DFT results

r2SCAN predicts that MgRhPtIn (F-43m) has a plasma energy ħω_p of 5.47 eV, an RMS Fermi velocity of 5.10 ×10⁵ m/s and an interconnect figure of merit ρλ of 11.3 ×10⁻¹⁶ Ω m².
r2SCAN gives AgMoTeO6 (P-31c) a number of electrons in occupied 5p states per Te atom of 1.2, a tellurium 5p band centre (filled states only, valence band top at zero) of -7.37 eV, a number of electrons in occupied 2p states per O atom of 4.9 and an oxygen 2p band centre (filled states only, valence band top at zero) of -4.60 eV.
r2SCAN predicts that Pd2Zn13 (C2/m) has an interband contribution to ε_2 at 0.5 eV of 107, an interband contribution to ε_2 at 0.75 eV of 68, an interband contribution to ε_2 at 1 eV of 48, an interband contribution to ε_2 at 1.25 eV of 39, an interband contribution to ε_2 at 1.5 eV of 35 and an interband contribution to ε_2 at 2 eV of 23.
r2SCAN gives Y2Ga2Sn (P4/mbm) a minimum Ga–Ga interatomic distance of 2.49 angstrom, a d_NN(Ga–Sn) of 2.86 angstrom and a d_NN(Y–Ga) of 3.02 angstrom.
r2SCAN gives SrPa(BO3)2 (R-3) a site-resolved magnetic moment (Pa) of 0.81 μ_B.
r2SCAN gives ordered Zr0.5Ti2.5Co2 (P4/mmm) a reflectivity (450 nm) of 54 %, a reflectivity (550 nm) of 51 %, a reflectivity (633 nm) of 50 % and a reflectivity (650 nm) of 51 %.
r2SCAN predicts that LaIr2Zn2B (P4/mmm) has a plasma energy ħω_p of 2.80 eV, an RMS Fermi velocity of 5.15 ×10⁵ m/s, an interconnect figure of merit ρλ of 34.1 ×10⁻¹⁶ Ω m², a smallest principal plasma frequency of 2.66 eV, a maximum Drude plasma frequency of 3.05 eV and an electrical resistivity times electron mean free path (ρ·λ) for transport along the best axis of 30.4 ×10⁻¹⁶ Ω m².
r2SCAN gives Sr2Pd4Zn3Sn (P-4m2) a mean Bader effective charge Q_B of Sr of 1.42 e, a mean Bader effective charge Q_B of Pd of -0.86 e, a mean Bader effective charge Q_B of Zn of 0.12 e and a mean Bader effective charge Q_B of Sn of 0.22 e.
r2SCAN+rVV10 gives C20H28Br2N8 (P-1) a formation enthalpy of -0.05 eV/atom.
HSE06 gives Ag4OF (P2/m) a computed band gap E_g of 0.00 eV.
r2SCAN predicts that CaYIrGa (Amm2) has a density of states at the Fermi level with spin-orbit coupling of 0.62 per eV per atom.
r2SCAN gives NiPtZnAl (F-43m) a number of electrons in occupied 3p states per Al atom of 2.7 and an E_F-referenced center of mass of the occupied Al 3p partial DOS of -4.56 eV.
r2SCAN gives VRu2Pd (P4/mmm) a d_NN(Ru–Pd) of 2.67 angstrom and a d_NN(V–Ru) of 2.67 angstrom.
r2SCAN predicts that Ce(CO3)2 (I-42d) has a principal EFG component V_zz at the Ce site of -19.9 ×10²¹ V/m², a quadrupole asymmetry parameter for cerium of 0.00, a principal EFG component V_zz at the C site of 2.65 ×10²¹ V/m² and a quadrupole asymmetry parameter for carbon of 0.10.
r2SCAN predicts that SbO2(OH) (Fdd2) has an energy separation between the two highest valence bands of 0.00 eV.
HSE06 predicts that Cu2SF (Imma) has a computed band gap E_g of 0.00 eV.